DFT results

ordered Ba0.5Ca0.5Te2 (No. 125), (1 0 0) facet, d_slab = 3.4 Å by GW (G0W0@PBEsol) → computed smallest direct gap 2.877 eV
RbNaMgO2 (C2/c) by r²SCAN+D3(BJ) → computed band gap 3.6 eV